Relaxed structures from a DFT study of the reaction PH3(g) → PH2* + H* (dissociative adsorption) at two bonded surface atoms (bare C and bare C) on otherwise H-covered diamond(110)

They can include metastable forms and reference structures, such as a clean host or a free molecule. Learned potentials proposed many of the starting structures, and made any amorphous part.

A slab (C96H49P), relaxed in r2SCAN+rVV10 with the first 48 atoms held:
146
Lattice="10.0618 0 0 0 10.6722 0 0 0 22.5" pbc="T T F"
H 0 0.266 6
H 2.515 0.266 6
H 5.031 0.266 6
H 7.546 0.266 6
H 1.258 2.402 6
H 3.773 2.402 6
H 6.289 2.402 6
H 8.804 2.402 6
H 0 3.823 6
H 2.515 3.823 6
H 5.031 3.823 6
H 7.546 3.823 6
H 1.258 5.96 6
H 3.773 5.96 6
H 6.289 5.96 6
H 8.804 5.96 6
H 0 7.381 6
H 2.515 7.381 6
H 5.031 7.381 6
H 7.546 7.381 6
H 1.258 9.517 6
H 3.773 9.517 6
H 6.289 9.517 6
H 8.804 9.517 6
C 0 0.889 6.882
C 2.515 0.889 6.882
C 5.031 0.889 6.882
C 7.546 0.889 6.882
C 1.258 1.779 6.882
C 3.773 1.779 6.882
C 6.289 1.779 6.882
C 8.804 1.779 6.882
C 0 4.447 6.882
C 2.515 4.447 6.882
C 5.031 4.447 6.882
C 7.546 4.447 6.882
C 1.258 5.336 6.882
C 3.773 5.336 6.882
C 6.289 5.336 6.882
C 8.804 5.336 6.882
C 0 8.004 6.882
C 2.515 8.004 6.882
C 5.031 8.004 6.882
C 7.546 8.004 6.882
C 1.258 8.893 6.882
C 3.773 8.893 6.882
C 6.289 8.893 6.882
C 8.804 8.893 6.882
C 1.258 2.668 8.125
C 3.774 2.673 8.124
C 6.289 2.668 8.124
C 8.804 2.669 8.126
C 0 3.556 8.126
C 2.515 3.558 8.125
C 5.03 3.553 8.124
C 7.546 3.557 8.125
C 1.256 6.23 8.124
C 3.772 6.231 8.123
C 6.289 6.23 8.124
C 8.803 6.227 8.126
C -0.001 7.115 8.126
C 2.514 7.116 8.126
C 5.031 7.116 8.125
C 7.546 7.115 8.127
C 1.258 9.783 8.127
C 3.773 9.782 8.125
C 6.29 9.782 8.126
C 8.805 9.782 8.126
C 0.001 10.67 8.126
C 2.515 10.668 8.124
C 5.032 10.666 8.123
C 7.549 10.668 8.124
C 0.002 0.892 9.388
C 2.515 0.883 9.388
C 5.034 0.881 9.383
C 7.55 0.887 9.383
C 3.776 1.742 9.4
C 1.261 1.775 9.386
C 6.294 1.763 9.375
C 8.805 1.776 9.386
C 10.061 4.45 9.386
C 2.51 4.463 9.376
C 5.029 4.483 9.401
C 7.543 4.451 9.387
C 1.254 5.338 9.383
C 3.77 5.344 9.384
C 6.289 5.343 9.388
C 8.802 5.333 9.388
C 0 8.007 9.39
C 2.516 8.007 9.391
C 5.031 8.008 9.389
C 7.545 8.006 9.392
C 1.259 8.892 9.392
C 3.773 8.89 9.389
C 6.288 8.891 9.391
C 8.804 8.89 9.39
C 3.794 2.758 10.518
C 5.011 3.466 10.521
C 1.266 2.685 10.614
C 6.278 2.681 10.603
C 8.801 2.686 10.617
C 0.003 3.539 10.617
C 2.527 3.543 10.605
C 7.537 3.54 10.614
C 1.257 6.242 10.619
C 3.775 6.242 10.619
C 6.286 6.241 10.622
C 8.803 6.241 10.621
C -0.001 7.095 10.621
C 2.516 7.093 10.625
C 5.031 7.095 10.62
C 7.545 7.093 10.626
C 1.259 9.805 10.627
C 3.774 9.802 10.621
C 6.288 9.805 10.625
C 8.805 9.802 10.621
C 0 10.657 10.621
C 2.519 10.657 10.622
C 5.03 10.657 10.62
C 7.547 10.656 10.619
H 2.547 0.613 11.521
H 5.003 0.616 11.517
H 7.547 0.587 11.531
H 10.06 0.584 11.534
H 1.27 2.091 11.529
H 6.263 2.093 11.521
H 8.799 2.092 11.534
H 0.003 4.133 11.533
H 2.542 4.133 11.522
H 7.529 4.13 11.532
H 1.256 5.64 11.531
H 3.802 5.612 11.516
H 6.259 5.613 11.521
H 8.805 5.641 11.534
H -0.001 7.692 11.537
H 2.515 7.69 11.54
H 5.029 7.691 11.536
H 7.547 7.69 11.542
H 1.257 9.208 11.542
H 3.775 9.205 11.535
H 6.29 9.208 11.54
H 8.805 9.206 11.536
H 3.946 2.372 13.464
H 3.968 4.429 13.583
P 4.849 3.368 13.915
H 4.386 3.31 15.26

A slab (C96H49P), relaxed in r2SCAN+rVV10 with the first 48 atoms held:
146
Lattice="10.0618 0 0 0 10.6722 0 0 0 22.5" pbc="T T F"
H 0 0.266 6
H 2.515 0.266 6
H 5.031 0.266 6
H 7.546 0.266 6
H 1.258 2.402 6
H 3.773 2.402 6
H 6.289 2.402 6
H 8.804 2.402 6
H 0 3.823 6
H 2.515 3.823 6
H 5.031 3.823 6
H 7.546 3.823 6
H 1.258 5.96 6
H 3.773 5.96 6
H 6.289 5.96 6
H 8.804 5.96 6
H 0 7.381 6
H 2.515 7.381 6
H 5.031 7.381 6
H 7.546 7.381 6
H 1.258 9.517 6
H 3.773 9.517 6
H 6.289 9.517 6
H 8.804 9.517 6
C 0 0.889 6.882
C 2.515 0.889 6.882
C 5.031 0.889 6.882
C 7.546 0.889 6.882
C 1.258 1.779 6.882
C 3.773 1.779 6.882
C 6.289 1.779 6.882
C 8.804 1.779 6.882
C 0 4.447 6.882
C 2.515 4.447 6.882
C 5.031 4.447 6.882
C 7.546 4.447 6.882
C 1.258 5.336 6.882
C 3.773 5.336 6.882
C 6.289 5.336 6.882
C 8.804 5.336 6.882
C 0 8.004 6.882
C 2.515 8.004 6.882
C 5.031 8.004 6.882
C 7.546 8.004 6.882
C 1.258 8.893 6.882
C 3.773 8.893 6.882
C 6.289 8.893 6.882
C 8.804 8.893 6.882
C 1.258 2.668 8.125
C 3.774 2.673 8.124
C 6.289 2.668 8.125
C 8.804 2.669 8.126
C 0 3.556 8.126
C 2.515 3.558 8.124
C 5.03 3.553 8.124
C 7.546 3.557 8.125
C 1.256 6.23 8.124
C 3.772 6.231 8.123
C 6.289 6.23 8.124
C 8.803 6.227 8.126
C -0.001 7.115 8.126
C 2.514 7.116 8.126
C 5.031 7.116 8.125
C 7.546 7.115 8.127
C 1.258 9.783 8.127
C 3.773 9.782 8.125
C 6.29 9.782 8.126
C 8.805 9.782 8.126
C 0.001 10.67 8.126
C 2.515 10.668 8.124
C 5.032 10.666 8.123
C 7.548 10.668 8.124
C 0.002 0.892 9.388
C 2.515 0.883 9.387
C 5.034 0.882 9.384
C 7.55 0.887 9.384
C 3.776 1.743 9.4
C 1.261 1.775 9.386
C 6.294 1.763 9.376
C 8.805 1.776 9.387
C -0.001 4.45 9.387
C 2.51 4.463 9.375
C 5.029 4.483 9.4
C 7.543 4.451 9.387
C 1.254 5.339 9.384
C 3.77 5.344 9.384
C 6.289 5.343 9.388
C 8.803 5.333 9.388
C 0 8.007 9.39
C 2.516 8.006 9.391
C 5.031 8.007 9.389
C 7.545 8.006 9.392
C 1.259 8.892 9.392
C 3.773 8.89 9.39
C 6.288 8.891 9.391
C 8.804 8.89 9.39
C 3.793 2.759 10.52
C 5.011 3.467 10.518
C 1.267 2.685 10.614
C 6.277 2.683 10.606
C 8.801 2.687 10.617
C 0.004 3.538 10.617
C 2.527 3.544 10.604
C 7.538 3.54 10.615
C 1.257 6.243 10.619
C 3.775 6.241 10.62
C 6.286 6.241 10.622
C 8.804 6.241 10.621
C -0.001 7.096 10.621
C 2.516 7.094 10.626
C 5.03 7.096 10.621
C 7.545 7.093 10.627
C 1.259 9.805 10.626
C 3.773 9.803 10.62
C 6.288 9.804 10.625
C 8.805 9.802 10.621
C 0.001 10.657 10.621
C 2.518 10.658 10.62
C 5.029 10.657 10.619
C 7.547 10.655 10.619
H 0 0.584 11.535
H 2.543 0.612 11.518
H 5.004 0.613 11.517
H 7.548 0.585 11.531
H 1.275 2.092 11.531
H 6.26 2.094 11.524
H 8.801 2.091 11.533
H 0.004 4.133 11.534
H 2.542 4.132 11.523
H 7.532 4.133 11.531
H 1.256 5.64 11.531
H 3.802 5.611 11.518
H 6.258 5.614 11.52
H 8.806 5.642 11.535
H -0.001 7.692 11.536
H 2.515 7.691 11.541
H 5.029 7.691 11.537
H 7.547 7.69 11.542
H 1.258 9.209 11.542
H 3.774 9.208 11.537
H 6.289 9.207 11.54
H 8.805 9.206 11.537
H 3.795 2.258 12.94
H 3.157 0.608 14.005
H 2.109 2.374 14.119
P 3.458 1.966 14.296
